Relaxed structures from a DFT study of interstitial H in amorphous In-Sn oxide (In:Sn = 5:1)

They can include metastable forms and reference structures, such as a clean host or a free molecule. Learned potentials proposed many of the starting structures, and made any amorphous part.

A periodic cell (HIn50O95Sn10, charge +1), relaxed in r2SCAN:
156
Lattice="12.685 0 0 0 12.685 0 0 0 12.685" pbc="T T T"
O 1.791 6.53 0.004
O 10.005 2.541 0.277
Sn 9.844 9.788 0.301
In 7.523 12.04 0.442
O 2.011 2.621 0.587
In 8.132 3.393 0.716
O 6.808 6.712 0.746
In 3.176 7.911 0.899
O 2.271 12.556 0.894
H 5.017 0.82 1.028
O 5.553 12.099 0.954
O 3.997 5.257 1.095
In 9.024 6.446 1.066
O 1.178 9.201 1.065
O 3.688 10.02 1.133
In 10.258 0.72 1.219
O 4.666 1.763 1.2
O 12.397 4.552 1.188
In 1.838 4.794 1.236
O 8.018 1.227 1.298
O 6.487 9.364 1.466
O 9.396 11.382 1.468
O 12.333 0.863 1.572
O 11.198 9.407 1.707
O 6.622 3.624 2.216
O 9.198 4.592 2.197
In 12.68 7.877 2.243
In 2.02 10.834 2.245
In 2.945 1.588 2.421
O 10.909 6.729 2.478
In 5.292 10.695 2.589
O 1.778 6.808 2.718
O 8.474 7.721 2.676
Sn 6.447 7.775 2.696
O 4.37 7.87 2.723
In 4.755 4.452 2.804
In 6.654 1.467 2.899
In 11.241 4.655 2.916
O 2.567 3.712 2.957
In 10.754 10.874 3.155
O 3.646 11.784 3.247
O 10.432 0.272 3.373
O 6.771 12.108 3.365
O 0.144 11.222 3.482
In 12.544 0.901 3.739
O 6.405 6.022 3.749
O 4.834 2.252 3.779
In 7.895 4.436 3.865
O 1.87 0.909 4.02
O 11.146 2.834 3.983
O 8.171 2.335 4.115
Sn 9.904 7.708 4.077
O 2.074 9.347 4.112
Sn 3.03 7.512 4.228
O 12.012 8.34 4.249
O 6.354 9.325 4.187
O 9.455 9.75 4.259
O 3.911 5.557 4.401
O 12.553 5.18 4.586
In 7.794 10.981 4.712
In 2.035 4.576 4.806
O 9.272 5.762 4.756
Sn 9.767 1.46 4.926
Sn 0.379 9.957 5.156
In 3.055 11.999 5.17
O 11.691 1.087 5.74
Sn 5.011 2.492 5.717
O 6.45 4 5.684
O 1.039 3.052 5.834
In 5.594 5.998 5.773
O 1.925 6.527 5.834
O 4.288 7.828 5.833
O 8.867 12.574 5.78
In 11.734 3.604 5.944
In 12.446 6.822 6.046
O 4.848 11.097 5.971
O 10.124 7.811 6.119
O 11.368 10.799 6.063
O 1.351 11.437 6.124
In 5.847 9.233 6.321
O 3.609 1.008 6.427
O 3.554 3.652 6.36
O 6.36 1.28 6.502
O 9.642 2.81 6.514
O 0.418 8.689 6.679
O 7.816 10.261 6.704
O 7.155 7.218 6.776
O 11.096 5.403 6.922
In 9.051 6.108 6.853
In 9.88 9.68 7.047
Sn 2.215 2.295 7.2
In 12.386 12.337 7.161
In 7.423 2.973 7.421
In 5.041 12.447 7.508
In 3.066 7.064 7.636
O 4.933 5.87 7.762
In 8.483 12.412 7.792
O 8.09 4.774 8.149
O 1.094 0.955 8.223
O 12.213 3.366 8.249
O 5.305 8.834 8.335
In 10.433 2.301 8.418
O 10.841 0.281 8.515
O 0.44 6.732 8.465
O 2.393 8.784 8.59
O 10.961 8.806 8.649
O 5.651 2.772 8.697
Sn 0.338 8.845 8.685
O 3.581 11.69 8.742
O 8.402 1.623 8.818
In 6.446 7.147 8.819
O 6.609 12.207 8.774
O 2.513 3.291 8.882
O 0.167 10.938 8.947
In 11.611 5.364 8.975
O 9.23 10.887 9.064
In 4.342 4.384 9.171
O 3.108 6.098 9.534
O 9.816 6.292 9.513
In 3.932 9.785 9.577
In 1.832 12.204 9.727
In 0.78 2.807 9.924
O 7.636 8.495 10.107
In 7.352 10.733 10.118
In 6.285 1.414 10.18
O 10.106 3.401 10.175
In 11.063 11.651 10.194
In 8.391 4.798 10.302
In 9.787 8.224 10.282
O 6.488 5.778 10.399
In 1.462 6.477 10.648
O 0.068 4.827 10.705
O 0.467 8.329 10.658
O 2.017 1.289 10.918
O 5.462 10.259 11.036
O 7.595 0.094 11.149
In 9.17 1.634 11.103
O 2.561 10.601 11.067
O 4.647 0.63 11.178
O 4.41 3.981 11.225
O 7.487 2.981 11.351
O 11.025 9.889 11.376
O 12.275 2.184 11.493
O 0.231 11.992 11.47
O 10.214 0.013 11.81
In 0.625 9.963 11.886
In 3.675 2.252 11.992
O 4.562 7.677 11.975
In 11.304 3.986 12.139
In 5.234 5.692 12.144
O 8.049 10.23 12.119
O 9.307 5.025 12.232
In 6.464 8.619 12.167
In 4.084 11.501 12.272
O 9.536 7.915 12.382
Sn 0.792 0.971 12.601

A periodic cell (HIn50O95Sn10, charge +1), relaxed in HSE06:
156
Lattice="12.685 0 0 0 12.685 0 0 0 12.685" pbc="T T T"
O 10.012 2.539 0.282
Sn 9.841 9.798 0.282
In 7.527 12.067 0.424
O 2.008 2.624 0.583
In 8.152 3.39 0.73
O 6.811 6.706 0.755
In 3.187 7.936 0.879
O 2.263 12.555 0.903
H 4.997 0.842 1.039
O 5.566 12.091 0.952
O 4.023 5.187 1.088
In 9.02 6.449 1.071
O 1.169 9.21 1.066
O 3.685 10.023 1.108
In 10.274 0.72 1.198
O 4.632 1.766 1.196
O 12.408 4.568 1.188
O 8.025 1.225 1.311
In 1.85 4.82 1.25
O 9.41 11.394 1.431
O 6.468 9.338 1.472
O 12.338 0.851 1.557
O 11.188 9.407 1.687
O 6.646 3.611 2.23
O 9.211 4.599 2.203
In 2.025 10.828 2.239
In 12.677 7.901 2.272
In 2.914 1.628 2.395
O 10.91 6.74 2.496
In 5.308 10.696 2.578
O 1.755 6.795 2.719
O 8.454 7.683 2.699
O 4.354 7.837 2.709
Sn 6.434 7.757 2.697
In 4.774 4.443 2.811
In 6.702 1.464 2.937
In 11.254 4.66 2.91
O 2.557 3.719 2.963
In 10.758 10.881 3.116
O 10.434 0.274 3.349
O 3.638 11.68 3.282
O 6.764 12.107 3.393
O 0.134 11.193 3.482
In 12.553 0.875 3.72
O 4.864 2.257 3.775
O 6.393 6.007 3.757
In 7.906 4.439 3.862
O 1.88 0.887 3.976
O 11.171 2.839 3.982
O 8.202 2.346 4.139
Sn 9.89 7.713 4.08
O 2.026 9.289 4.111
Sn 3.022 7.491 4.219
O 6.348 9.313 4.183
O 9.459 9.759 4.198
O 11.99 8.33 4.271
O 3.905 5.542 4.4
O 12.559 5.181 4.585
In 7.813 10.965 4.702
In 2.034 4.566 4.813
O 9.268 5.758 4.758
Sn 9.804 1.455 4.923
Sn 0.361 9.944 5.165
In 3.049 11.991 5.177
O 11.714 1.027 5.692
Sn 5.001 2.492 5.705
O 6.436 3.994 5.709
In 5.582 5.989 5.783
O 1.932 6.517 5.842
O 4.288 7.814 5.815
O 8.861 12.589 5.771
O 1.028 3.064 5.855
In 11.73 3.63 5.939
In 12.466 6.823 6.023
O 4.82 11.089 6.008
O 10.044 7.835 6.111
O 11.364 10.771 6.097
O 1.339 11.425 6.101
In 5.829 9.236 6.308
O 3.598 1.006 6.412
O 3.544 3.628 6.354
O 6.327 1.302 6.532
O 9.727 2.804 6.498
O 0.397 8.677 6.689
O 7.811 10.25 6.677
In 9.045 6.101 6.833
O 7.14 7.177 6.804
O 11.115 5.446 6.917
In 9.87 9.68 7.079
Sn 2.205 2.282 7.194
In 12.382 12.327 7.156
In 7.383 2.989 7.455
In 5.033 12.456 7.511
In 3.072 7.078 7.638
O 4.916 5.865 7.772
In 8.454 12.425 7.77
O 1.099 0.941 8.202
O 8.169 4.74 8.15
O 12.201 3.384 8.269
O 5.281 8.819 8.318
In 10.43 2.306 8.418
O 10.879 0.301 8.528
O 0.433 6.752 8.511
O 2.389 8.79 8.585
O 5.655 2.793 8.742
Sn 0.332 8.847 8.693
O 10.951 8.809 8.671
O 3.577 11.719 8.749
O 8.403 1.626 8.78
In 6.432 7.157 8.829
O 6.602 12.205 8.768
O 2.503 3.266 8.873
In 11.617 5.379 8.971
O 0.17 10.934 8.953
O 9.219 10.92 9.034
In 4.303 4.384 9.168
O 3.071 6.087 9.515
In 3.927 9.813 9.548
O 9.843 6.28 9.568
In 1.824 12.216 9.725
In 0.771 2.825 9.927
O 7.641 8.517 10.097
In 7.359 10.744 10.117
In 6.281 1.429 10.201
O 10.098 3.374 10.187
In 11.063 11.657 10.184
In 8.411 4.8 10.316
In 9.778 8.212 10.293
O 6.526 5.803 10.41
In 1.449 6.488 10.648
O 0.061 4.836 10.708
O 0.492 8.359 10.666
O 2.014 1.296 10.914
O 5.461 10.256 11.013
O 7.597 0.11 11.138
In 9.171 1.646 11.104
O 2.575 10.627 11.058
O 4.654 0.653 11.201
O 4.412 3.99 11.214
O 7.499 2.983 11.37
O 11.005 9.898 11.362
O 12.302 2.203 11.51
O 0.233 11.993 11.474
O 10.218 0.033 11.784
In 0.649 9.983 11.884
In 3.668 2.272 11.991
O 4.591 7.665 11.99
In 11.313 3.985 12.15
In 5.245 5.687 12.148
O 8.035 10.246 12.123
O 9.321 5.021 12.25
In 6.465 8.629 12.17
In 4.103 11.505 12.262
O 9.507 7.93 12.39
Sn 0.803 0.969 12.596
O 1.853 6.526 12.672

A periodic cell (HIn50O95Sn10, charge +1), relaxed in r2SCAN:
156
Lattice="12.685 0 0 0 12.685 0 0 0 12.685" pbc="T T T"
O 10.004 2.508 0.291
Sn 9.826 9.757 0.321
In 7.491 11.976 0.52
O 1.834 2.636 0.557
In 8.13 3.383 0.726
O 6.794 6.705 0.749
In 3.159 7.788 0.931
O 5.495 12.106 0.936
O 2.26 12.507 0.898
O 3.896 5.324 1.062
In 9.017 6.43 1.061
O 1.138 9.184 1.066
In 10.236 0.68 1.228
O 12.306 4.546 1.196
In 1.724 4.784 1.248
O 3.647 9.928 1.224
O 7.989 1.212 1.27
O 4.522 2.196 1.33
O 6.463 9.36 1.472
O 9.376 11.35 1.496
O 12.315 0.789 1.563
O 11.176 9.392 1.728
O 6.611 3.654 2.222
O 9.168 4.585 2.198
In 12.658 7.853 2.233
In 1.976 10.762 2.298
In 2.938 1.44 2.419
O 10.896 6.712 2.469
In 4.579 4.14 2.611
O 8.498 7.776 2.628
In 5.269 10.682 2.608
O 1.769 6.79 2.692
O 4.386 7.838 2.737
Sn 6.457 7.767 2.713
In 6.544 1.449 2.792
O 2.427 3.641 2.943
In 11.188 4.648 2.951
In 10.74 10.848 3.189
O 3.616 11.788 3.247
O 6.779 12.088 3.302
O 10.418 0.249 3.381
O 0.133 11.186 3.505
In 12.512 0.904 3.738
O 4.804 2.135 3.844
In 7.847 4.42 3.861
O 6.545 6.131 3.873
O 1.832 0.869 4.04
O 11.116 2.811 3.988
O 8.116 2.295 4.071
Sn 9.894 7.685 4.067
O 2.072 9.296 4.119
Sn 3.044 7.439 4.207
O 12.002 8.31 4.247
O 6.339 9.347 4.192
O 3.952 5.455 4.293
O 9.44 9.736 4.309
O 12.552 5.142 4.593
O 9.32 5.71 4.726
In 7.77 10.986 4.704
In 2.06 4.527 4.806
Sn 9.715 1.452 4.909
Sn 0.38 9.914 5.166
In 3.033 11.989 5.181
O 11.66 1.083 5.748
O 6.459 3.964 5.696
In 5.571 5.951 5.741
Sn 5.031 2.453 5.752
O 1.044 3.02 5.845
O 1.953 6.482 5.822
O 4.291 7.783 5.81
O 8.857 12.55 5.779
In 11.733 3.56 5.953
In 12.454 6.768 6.042
O 4.808 11.054 5.998
O 10.11 7.778 6.11
O 11.369 10.772 6.058
O 1.35 11.392 6.152
In 5.848 9.192 6.319
O 3.565 3.617 6.375
O 3.603 0.971 6.46
O 6.371 1.235 6.543
O 9.6 2.775 6.525
O 0.411 8.637 6.676
O 7.79 10.269 6.715
In 9.037 6.079 6.819
O 7.153 7.216 6.792
O 11.082 5.364 6.924
In 9.855 9.655 7.002
Sn 2.214 2.267 7.212
In 12.371 12.321 7.152
In 7.45 2.965 7.402
In 5.027 12.403 7.524
In 3.101 7.099 7.629
O 4.935 5.852 7.746
In 8.455 12.381 7.79
O 1.085 0.931 8.243
O 12.203 3.328 8.247
O 8.097 4.764 8.151
O 5.231 8.777 8.323
In 10.423 2.269 8.428
O 10.818 0.25 8.502
O 0.408 6.708 8.469
O 2.369 8.801 8.586
O 10.925 8.823 8.637
O 5.639 2.776 8.673
Sn 0.309 8.822 8.677
O 8.381 1.599 8.84
In 6.445 7.133 8.816
O 6.585 12.219 8.813
O 2.507 3.269 8.89
O 0.145 10.917 8.94
O 3.631 11.737 8.886
In 11.591 5.327 8.977
In 4.319 4.387 9.146
O 9.191 10.888 9.102
O 3.092 6.106 9.517
O 9.818 6.283 9.539
In 3.918 9.764 9.609
In 1.793 12.171 9.747
In 0.787 2.765 9.926
In 6.367 1.467 10.118
O 7.598 8.508 10.115
O 10.094 3.378 10.179
In 7.331 10.759 10.173
In 11.035 11.622 10.184
In 8.393 4.795 10.307
In 9.756 8.226 10.271
O 6.497 5.785 10.408
In 1.435 6.455 10.632
O 0.433 8.308 10.643
O 0.066 4.777 10.698
O 2.098 1.258 10.953
In 9.172 1.604 11.137
O 5.423 10.268 11.077
O 2.528 10.554 11.099
O 7.542 0.095 11.209
O 4.428 3.995 11.197
O 7.494 2.975 11.346
O 12.24 2.11 11.438
O 11.01 9.875 11.394
O 0.229 11.97 11.446
O 4.813 0.768 11.461
O 10.196 12.653 11.818
In 0.574 9.924 11.895
O 4.532 7.674 11.975
In 3.602 2.401 12.126
In 11.295 3.944 12.127
In 5.227 5.696 12.145
O 8.034 10.209 12.144
O 9.297 4.995 12.239
In 6.445 8.602 12.177
H 5.346 0.64 12.281
O 9.523 7.895 12.369
In 3.978 11.367 12.394
Sn 0.77 0.942 12.588
O 1.683 6.522 12.684

A periodic cell (HIn50O95Sn10, charge +1), relaxed in HSE06:
156
Lattice="12.685 0 0 0 12.685 0 0 0 12.685" pbc="T T T"
O 10.006 2.506 0.297
Sn 9.82 9.768 0.303
In 7.494 12.007 0.493
O 1.843 2.622 0.567
In 8.143 3.378 0.739
O 6.801 6.699 0.755
In 3.18 7.765 0.937
O 5.501 12.063 0.909
O 2.261 12.495 0.898
O 3.917 5.307 1.065
In 9.014 6.433 1.063
O 1.098 9.208 1.069
In 10.257 0.681 1.205
O 12.317 4.548 1.194
O 3.632 9.898 1.211
O 7.988 1.212 1.285
O 4.497 2.211 1.324
In 1.732 4.795 1.254
O 12.326 0.776 1.549
O 6.447 9.332 1.487
O 9.387 11.371 1.454
O 11.14 9.381 1.723
O 6.628 3.641 2.236
O 9.176 4.591 2.202
In 12.651 7.877 2.256
In 1.979 10.739 2.301
In 2.904 1.47 2.374
O 10.9 6.719 2.486
In 4.587 4.119 2.604
In 5.282 10.68 2.599
O 1.762 6.803 2.683
O 8.481 7.737 2.652
O 4.382 7.816 2.747
Sn 6.448 7.752 2.725
In 6.615 1.451 2.861
O 2.428 3.655 2.942
In 11.197 4.65 2.942
In 10.739 10.862 3.148
O 3.608 11.699 3.27
O 6.773 12.083 3.324
O 10.421 0.259 3.358
O 0.118 11.157 3.507
In 12.52 0.883 3.724
O 4.843 2.137 3.841
In 7.855 4.437 3.858
O 6.535 6.125 3.891
O 1.841 0.854 3.989
O 11.139 2.818 3.996
O 8.155 2.318 4.101
Sn 9.884 7.696 4.068
O 2.028 9.251 4.124
Sn 3.039 7.426 4.207
O 6.338 9.34 4.197
O 9.447 9.751 4.248
O 3.944 5.446 4.298
O 11.984 8.295 4.27
O 12.561 5.142 4.584
O 9.319 5.715 4.728
In 7.789 10.967 4.694
In 2.061 4.517 4.807
Sn 9.752 1.449 4.913
Sn 0.359 9.908 5.176
In 3.028 11.987 5.18
O 11.68 1.031 5.708
Sn 5.023 2.46 5.742
O 6.448 3.962 5.72
In 5.558 5.947 5.754
O 1.954 6.472 5.822
O 4.283 7.774 5.809
O 8.843 12.57 5.769
O 1.033 3.035 5.864
In 11.728 3.59 5.95
In 12.473 6.773 6.005
O 4.782 11.055 6.027
O 10.024 7.812 6.101
O 11.365 10.747 6.101
O 1.334 11.393 6.122
In 5.826 9.201 6.31
O 3.591 0.974 6.444
O 3.554 3.598 6.367
O 9.665 2.771 6.517
O 6.338 1.258 6.571
O 0.391 8.628 6.684
O 7.788 10.266 6.692
In 9.029 6.08 6.798
O 7.137 7.178 6.82
O 11.105 5.414 6.911
In 9.847 9.659 7.048
Sn 2.207 2.259 7.205
In 12.368 12.313 7.151
In 7.429 2.979 7.422
In 5.013 12.416 7.526
In 3.085 7.089 7.633
O 4.913 5.851 7.757
In 8.413 12.39 7.765
O 1.089 0.926 8.227
O 8.178 4.735 8.15
O 12.183 3.349 8.258
O 5.239 8.79 8.318
In 10.418 2.271 8.429
O 10.861 0.271 8.521
O 0.413 6.726 8.507
O 2.371 8.796 8.576
O 5.654 2.801 8.713
Sn 0.308 8.823 8.683
O 10.921 8.819 8.665
O 8.376 1.596 8.804
In 6.43 7.147 8.826
O 6.57 12.214 8.811
O 2.5 3.25 8.88
O 0.153 10.911 8.945
O 3.613 11.754 8.874
In 11.603 5.347 8.965
O 9.182 10.919 9.066
In 4.292 4.386 9.15
O 3.058 6.09 9.505
O 9.852 6.264 9.596
In 3.912 9.79 9.573
In 1.788 12.187 9.747
In 0.776 2.782 9.921
In 6.374 1.478 10.131
O 7.613 8.52 10.109
O 10.084 3.342 10.192
In 7.334 10.755 10.164
In 11.035 11.627 10.174
In 8.411 4.792 10.317
In 9.754 8.204 10.286
O 6.53 5.801 10.41
In 1.423 6.463 10.634
O 0.457 8.333 10.648
O 0.056 4.784 10.695
O 2.093 1.27 10.949
In 9.174 1.614 11.139
O 5.419 10.252 11.053
O 2.538 10.571 11.084
O 7.552 0.104 11.192
O 4.418 4.014 11.197
O 7.505 2.974 11.362
O 10.998 9.889 11.388
O 0.236 11.975 11.443
O 4.821 0.794 11.463
O 12.271 2.132 11.456
O 10.207 12.674 11.793
In 0.589 9.941 11.889
O 4.559 7.659 11.996
In 3.604 2.414 12.12
In 11.3 3.942 12.132
In 5.245 5.693 12.147
O 8.017 10.22 12.149
In 6.443 8.611 12.188
H 5.326 0.64 12.289
O 9.306 4.99 12.254
O 9.504 7.909 12.378
In 3.981 11.33 12.394
Sn 0.784 0.938 12.581
O 1.726 6.51 12.672

A periodic cell (HIn50O95Sn10, charge +1), relaxed in r2SCAN:
156
Lattice="12.685 0 0 0 12.685 0 0 0 12.685" pbc="T T T"
O 10 2.533 0.294
Sn 9.792 9.805 0.315
O 1.73 2.761 0.424
In 7.44 12.052 0.47
In 8.113 3.393 0.734
O 6.777 6.659 0.752
In 3.233 7.951 0.838
O 2.247 12.562 0.94
O 3.889 5.399 1.076
In 9.012 6.437 1.074
O 1.137 9.208 1.077
O 5.496 12.148 1.079
In 10.226 0.704 1.238
O 12.318 4.645 1.182
O 3.667 10.036 1.15
O 8.019 1.225 1.297
O 4.366 2.229 1.331
In 1.711 5.101 1.283
H 1.853 2.82 1.405
O 6.453 9.302 1.444
O 9.342 11.383 1.497
O 12.312 0.852 1.577
O 11.157 9.425 1.709
O 9.152 4.58 2.21
In 12.611 7.91 2.241
O 6.579 3.591 2.254
In 1.978 10.745 2.287
In 4.501 4.063 2.539
O 10.872 6.728 2.479
In 3.257 1.031 2.553
In 5.317 10.638 2.603
O 1.681 6.801 2.719
Sn 6.427 7.725 2.699
O 8.465 7.747 2.654
O 4.337 7.885 2.712
O 2.294 3.668 2.811
In 6.687 1.414 2.902
In 11.185 4.652 2.945
In 10.725 10.872 3.181
O 3.64 11.7 3.316
O 10.446 0.264 3.383
O 6.776 12.07 3.401
O 0.132 11.189 3.5
In 12.578 0.92 3.743
O 4.844 2.015 3.842
In 7.828 4.421 3.867
O 6.504 6.106 3.872
O 11.158 2.81 3.989
O 1.901 0.827 4.088
O 8.185 2.309 4.117
Sn 9.867 7.686 4.084
O 2.055 9.292 4.117
O 3.904 5.413 4.225
Sn 3.016 7.424 4.189
O 6.334 9.311 4.179
O 11.976 8.319 4.256
O 9.44 9.736 4.29
O 12.531 5.154 4.597
In 2.018 4.5 4.74
O 9.305 5.702 4.735
In 7.776 10.952 4.751
Sn 9.774 1.433 4.94
Sn 0.346 9.908 5.163
In 3.042 11.891 5.276
O 11.701 1.052 5.741
O 6.446 3.924 5.691
In 5.521 5.892 5.721
Sn 5.032 2.403 5.753
O 1.025 3.009 5.823
O 1.956 6.46 5.811
O 4.286 7.744 5.777
O 8.885 12.536 5.803
In 11.724 3.585 5.96
O 4.836 11.013 6.026
In 12.467 6.761 6.059
O 10.073 7.788 6.12
O 11.355 10.761 6.083
O 1.327 11.347 6.182
O 3.549 3.575 6.299
In 5.854 9.133 6.318
O 3.618 0.936 6.484
O 9.646 2.776 6.535
O 6.388 1.217 6.561
O 0.42 8.629 6.675
O 7.774 10.226 6.735
In 9.021 6.079 6.819
O 7.119 7.189 6.777
O 11.073 5.382 6.939
In 9.841 9.658 7.042
Sn 2.207 2.253 7.186
In 12.371 12.306 7.175
In 7.428 2.96 7.449
In 3.133 7.095 7.63
In 5.049 12.378 7.554
O 4.923 5.79 7.728
In 8.477 12.421 7.813
O 1.098 0.918 8.237
O 8.084 4.774 8.159
O 12.217 3.344 8.251
O 5.162 8.684 8.311
In 10.442 2.283 8.444
O 10.83 0.261 8.52
O 0.4 6.702 8.478
O 2.354 8.752 8.636
O 10.927 8.803 8.641
O 5.649 2.761 8.71
Sn 0.301 8.827 8.673
In 6.433 7.088 8.804
O 3.583 11.629 8.785
O 6.614 12.211 8.814
O 8.411 1.622 8.855
O 2.511 3.251 8.867
In 11.576 5.332 8.996
O 0.15 10.918 8.962
O 9.212 10.885 9.082
In 4.32 4.357 9.178
O 3.113 6.089 9.519
O 9.81 6.287 9.565
In 3.917 9.721 9.643
In 1.834 12.173 9.747
In 0.787 2.788 9.932
O 7.602 8.496 10.095
In 7.349 10.751 10.149
In 6.265 1.436 10.224
O 10.101 3.416 10.18
In 11.039 11.627 10.198
In 8.386 4.799 10.324
In 9.767 8.227 10.29
O 6.475 5.758 10.405
In 1.439 6.483 10.583
O 0.39 8.313 10.64
O 0.083 4.796 10.712
O 2.01 1.266 10.973
In 9.169 1.627 11.124
O 5.457 10.269 11.055
O 2.561 10.589 11.121
O 7.574 0.112 11.186
O 4.64 0.656 11.239
O 4.382 3.964 11.237
O 12.211 2.118 11.431
O 7.484 2.984 11.37
O 10.98 9.87 11.39
O 0.214 11.944 11.473
O 10.208 12.679 11.823
O 4.583 7.694 11.901
In 0.61 9.917 11.881
In 3.646 2.257 12.078
In 11.302 3.962 12.137
In 5.197 5.688 12.137
In 6.507 8.579 12.142
O 8.007 10.258 12.137
O 9.303 5.017 12.249
In 4.114 11.533 12.308
O 9.423 7.941 12.389
Sn 0.715 0.914 12.581
O 1.74 6.706 12.624

A periodic cell (HIn50O95Sn10, charge +1), relaxed in HSE06:
156
Lattice="12.685 0 0 0 12.685 0 0 0 12.685" pbc="T T T"
O 9.998 2.532 0.301
Sn 9.785 9.814 0.292
O 1.743 2.737 0.445
In 7.441 12.081 0.45
In 8.121 3.386 0.752
O 6.784 6.638 0.766
In 3.264 7.938 0.836
O 2.25 12.533 0.938
O 3.904 5.373 1.073
In 9.007 6.438 1.075
O 1.105 9.225 1.078
O 3.658 10.012 1.144
O 5.505 12.098 1.062
In 10.241 0.704 1.211
O 12.324 4.654 1.177
O 8.017 1.224 1.313
O 4.344 2.224 1.337
In 1.714 5.125 1.306
H 1.88 2.822 1.418
O 6.437 9.264 1.452
O 9.357 11.4 1.45
O 12.318 0.82 1.56
O 11.13 9.415 1.693
O 9.154 4.584 2.215
O 6.585 3.577 2.277
In 12.599 7.929 2.256
In 1.984 10.714 2.294
In 3.295 0.97 2.529
In 4.496 4.044 2.533
O 10.87 6.734 2.493
In 5.335 10.626 2.598
O 1.665 6.816 2.728
Sn 6.418 7.701 2.706
O 8.446 7.707 2.673
O 4.332 7.855 2.717
O 2.292 3.701 2.81
In 11.191 4.65 2.93
In 6.75 1.411 2.962
In 10.732 10.886 3.132
O 3.643 11.658 3.32
O 10.442 0.269 3.353
O 6.779 12.061 3.415
O 0.124 11.152 3.499
In 12.592 0.91 3.715
O 4.87 1.979 3.837
In 7.831 4.434 3.868
O 6.498 6.103 3.9
O 1.914 0.812 4.038
O 11.193 2.809 3.979
O 8.223 2.331 4.148
Sn 9.852 7.694 4.08
O 2.031 9.265 4.126
O 3.897 5.406 4.235
Sn 3.013 7.415 4.193
O 6.327 9.304 4.176
O 9.452 9.749 4.218
O 11.963 8.303 4.277
O 12.534 5.154 4.579
In 2.016 4.491 4.74
O 9.303 5.702 4.737
In 7.806 10.935 4.736
Sn 9.819 1.429 4.936
Sn 0.328 9.902 5.173
In 3.03 11.894 5.271
O 11.73 0.983 5.683
Sn 5.009 2.401 5.733
O 6.418 3.915 5.715
In 5.505 5.889 5.74
O 1.011 3.029 5.846
O 1.951 6.452 5.811
O 4.274 7.735 5.784
O 8.873 12.562 5.793
In 11.72 3.624 5.949
In 12.48 6.774 6
O 4.8 11.012 6.047
O 9.98 7.821 6.104
O 11.351 10.732 6.121
O 1.315 11.344 6.159
O 3.532 3.555 6.289
In 5.837 9.142 6.306
O 3.596 0.938 6.472
O 9.751 2.777 6.508
O 6.342 1.244 6.591
O 0.398 8.619 6.683
O 7.774 10.214 6.7
In 9.014 6.076 6.8
O 7.099 7.147 6.811
O 11.104 5.445 6.925
In 9.834 9.657 7.082
Sn 2.194 2.248 7.185
In 12.364 12.3 7.168
In 7.368 2.975 7.488
In 5.038 12.387 7.548
In 3.094 7.076 7.638
O 4.888 5.793 7.744
In 8.453 12.436 7.792
O 1.094 0.915 8.22
O 8.172 4.731 8.153
O 12.199 3.373 8.274
O 5.192 8.723 8.309
In 10.434 2.295 8.44
O 10.858 0.282 8.528
O 0.426 6.727 8.528
O 2.362 8.763 8.609
Sn 0.303 8.832 8.68
O 10.926 8.792 8.662
O 8.407 1.628 8.806
O 5.644 2.782 8.767
In 6.409 7.109 8.819
O 3.576 11.672 8.79
O 6.606 12.2 8.801
O 2.495 3.241 8.861
In 11.6 5.363 8.979
O 0.153 10.917 8.963
O 9.201 10.91 9.047
In 4.283 4.362 9.193
O 3.081 6.085 9.526
O 9.847 6.269 9.616
In 3.912 9.761 9.597
In 1.823 12.193 9.743
In 0.773 2.81 9.937
O 7.614 8.508 10.1
In 7.348 10.751 10.138
O 10.085 3.375 10.199
In 11.038 11.634 10.186
In 6.25 1.447 10.254
In 8.407 4.798 10.332
In 9.764 8.21 10.302
O 6.509 5.773 10.403
In 1.424 6.496 10.604
O 0.426 8.352 10.648
O 0.071 4.811 10.715
O 2.009 1.276 10.969
O 5.449 10.261 11.03
In 9.161 1.64 11.123
O 2.572 10.611 11.101
O 7.573 0.126 11.17
O 4.388 3.97 11.243
O 4.644 0.669 11.277
O 7.486 2.985 11.393
O 10.955 9.881 11.372
O 12.243 2.142 11.459
O 0.217 11.952 11.473
O 10.21 0.018 11.79
O 4.619 7.673 11.923
In 0.638 9.945 11.881
In 3.641 2.271 12.086
In 11.302 3.961 12.142
In 5.224 5.679 12.146
In 6.51 8.589 12.145
O 7.989 10.274 12.139
O 9.31 5.011 12.263
In 4.119 11.513 12.298
O 9.399 7.953 12.396
Sn 0.734 0.914 12.582
O 1.776 6.708 12.632
